Calculated properties

At the GGA-PBEsol level, FeCo (space group Pm-3m) shows a lattice parameter a of 2.797 Å, a theoretical density of 8.707 g/cc, a nearest-neighbor distance averaged over all atoms of 2.423 Å and an average distance from Fe to its 8 nearest neighbors of 2.423 Å. In the lab, it shows a = 2.857 Å (CsCl type) and a density of 8.2 g/cm³ (wairauite).

At the GGA-PBE level, Ba2ScTaO6 (space group Amm2) shows a lattice parameter a of 8.358 Å, a lattice constant b of 5.859 Å and a cell length c of 5.871 Å.

According to PBE+D3(BJ), a W substitutional on Mo (site 2 of 2) in NbMo3Se8 (space group Imm2) (substitution level 1/6) has a substitutional energy of 0.35 eV.

At the PET-OMat-S+D3(BJ) (machine-learned potential) level, ordered Ga0.6Al0.4Sb (space group R3m) shows a ΔE_f of -0.07 eV/atom.

At the GGA-PBEsol level, ordered Mg0.5Cd0.5Se(110) (space group I-42d) (8.5 Å thick film) shows an E_vac − E_CBM of 4.03 eV.

At the MACE-MPA-0 (machine-learned potential) level, Sr2SnTiO6 (space group P4/mmm) shows a mean atomic volume of 13.0 Å³ per atom.

According to PET-OMat-S+D3(BJ) (machine-learned potential), zinc-blende gallium antimonide(110) (space group F-43m) (6.6 Å thick film) has a surface energy σ of 0.68 J m⁻².

According to r²SCAN+D3(BJ), ordered BiSbSe0.5Te2.5 (space group Pm) has a directional harmonic mean hole mass ⟨1/m_h*⟩⁻¹ of 0.142 m₀.